Computed values

Calculations on TiAg6Al5 (space group Cmmm) (+1.5% biaxial strain in the (001) plane) with SevenNet-0 (machine-learned potential) yield a ΔE vs. the undeformed cell of 1.594 meV atom⁻¹ and a ⟨σ_∥⟩ (tension positive) of 0.961 GPa.
With MACE-MPA-0 (machine-learned potential), we obtain for KAg3CdC6N6 (space group P312, no. 149) (+0.5% isotropic strain within the (0001) plane) (remark: doubtful: it relaxed to a cell whose proportions differ from the given one's by over 8%) a ΔE vs. the undeformed cell of 0.051 meV atom⁻¹ and a ⟨σ_∥⟩ (tension positive) of 0.075 GPa.
Calculations on Y4ZnPdAu2Al8 (space group Cm, no. 8) (under uniaxial strain of -1.5% in the [001] direction) with PET-OMat-S (machine-learned potential) yield a ΔE vs. the undeformed cell of 1.952 meV atom⁻¹ and an axial stress under uniaxial loading (tensile positive) of -2.121 GPa.
With r2SCAN, we obtain for BaSrNb4O12 (space group P2/m) (+2.4% biaxial strain in the (100) plane, other dimensions held) a ΔE vs. the undeformed cell of 13.37 meV atom⁻¹ and a ⟨σ_∥⟩ (tension positive) of 6.642 GPa.
Calculations on BaSr3Pt4Te4 (space group C2/m, no. 12) (under uniaxial strain of +1% in the [010] direction, other dimensions fixed) with MACE-MPA-0 (machine-learned potential) yield a ΔE vs. the undeformed cell of 0.876 meV atom⁻¹ and an axial stress under uniaxial loading (tensile positive) of 0.995 GPa.
With PET-OMat-S (machine-learned potential), we obtain for MgPb3S4 (space group C2/m, no. 12) (+2% isotropic strain within the (001) plane) a ΔE vs. the undeformed cell of 5.419 meV atom⁻¹ and a ⟨σ_∥⟩ (tension positive) of 1.717 GPa.
With SevenNet-l3i5 (machine-learned potential), we obtain for LaRu2FeO6 (space group R3, no. 146) (+2.4% biaxial strain in (0001), no Poisson relaxation) a ΔE vs. the undeformed cell of 16.54 meV atom⁻¹ and a ⟨σ_∥⟩ (tension positive) of 8.798 GPa.
With PBEsol, we obtain for Pd7Al (space group I4/mmm, no. 139) (-0.8% isotropic strain within the (001) plane) (remark: doubtful) a ΔE vs. the undeformed cell of 0.916 meV atom⁻¹.